First-principles data

## monoclinic BiMn3I3 (space group Pm)
DFT-PBEsol results
remark: not the ground state
total magnetic moment per atom: 2.0 μ_B/atom

## tetragonal VRbSe2 (space group I-4m2)
DFT-PBEsol results
total magnetic moment per atom: 0.5 μ_B/atom

## tetragonal NiTi2Si (space group P4/mmm), on the lattice of V2NiSi
HISS results
total magnetic moment per atom: 0.6 μ_B/atom

## hexagonal NiCoP (space group P-62m), on the lattice of RhNiP
OFR2 results
total magnetic moment per atom: 0.0 μ_B/atom

## Rb2CrBr4 (space group I4/mmm), on the lattice of Rb2CrCl4
r2SCAN+rVV10 results
total magnetic moment per atom: 0.6 μ_B/atom

## tetragonal iron hemiboride (space group I4/mcm)
SOGGA results
total magnetic moment per atom: 1.1 μ_B/atom
experiment: saturation moment per atom 1.28 μB (Al2Cu type, bulk magnetic measurements)

## monoclinic Co10SiGe (space group C2/m)
DFT-HSE06 results
total magnetic moment per atom: 1.5 μ_B/atom

## L12 InNi3, +2.4% uniaxial strain along [001], other dimensions held
DFT-HSE06 results
total magnetic moment per atom: 0.4 μ_B/atom

## orthorhombic Pt2MnMg (space group Pmmm), +2.25% uniaxial strain along [110], other dimensions held
AM05 results
total magnetic moment per atom: 0.0 μ_B/atom

## orthorhombic CuCoPrB2 (space group F222)
DFT-r2SCAN results
total magnetic moment per atom: 0.6 μ_B/atom

## cubic AlTiSc2 (space group Fm-3m)
DFT-HSE06 results
total magnetic moment per atom: 1.0 μ_B/atom

## rhombohedral Pd3Mn (space group R-3m)
DFT (LDA) results
total magnetic moment per atom: 1.1 μ_B/atom